DFT results

Task: estimate the DFT (r2SCAN) result for the S_F defect in trigonal Sr2CN2F2 in P-3m1 (1 in 8).
Answer: net spin moment of the cell 1 μB and largest spin moment on one atom 0.470 μB

Task: estimate the DFT (LDA) result for the Cl_Se defect (site 2 of 2) in orthorhombic Na2PdSe2 in Cmc21 (12.5% Cl) (remark: doubtful).
Answer: net spin moment of the cell 0.301 μB and largest spin moment on one atom 0.073 μB

Q: What does DFT (PBEsol) give for Co substituting for Os in Y4OsBr4 in C2/c (1 in 4)?
A: The net spin moment of the cell is 1 μB and the largest spin moment on one atom is 0.936 μB.

Task: estimate the PBEsol+U result for Fe substituting for Mn in CoMnO3 in R-3 (1 in 8).
Answer: net spin moment of the cell 1 μB and largest spin moment on one atom 3.997 μB

Task: estimate the DFT (PBEsol) result for the v_Zn^{×} defect in orthorhombic CdZnGeO4 in Cmcm (28-atom cell) (remark: doubtful: the moment doesn't fit the electron count, so bands are partly filled on this k-mesh).
Answer: net spin moment of the cell 1.748 μB and largest spin moment on one atom 0.235 μB

Task: estimate the DFT (PBEsol) result for the Pt_Bi defect in rhombohedral Ba2BiTaO6 in R-3 (1 in 4) (remark: doubtful).
Answer: net spin moment of the cell 0.407 μB and largest spin moment on one atom 0.256 μB

Task: estimate the DFT (LDA) result for Ca substituting for Rb in RbBaRhF6 in F-43m (1 in 4) (remark: doubtful: the moment doesn't fit the electron count, so bands are partly filled on this k-mesh).
Answer: net spin moment of the cell 0.689 μB and largest spin moment on one atom 0.124 μB

Task: estimate the DFT (LDA) result for the Sc_Ca defect (site 1 of 3) in monocalcium silicate-walstromite (1 in 6) (remark: doubtful: the moment doesn't fit the electron count, so bands are partly filled on this k-mesh).
Answer: net spin moment of the cell 0.759 μB and largest spin moment on one atom 0.578 μB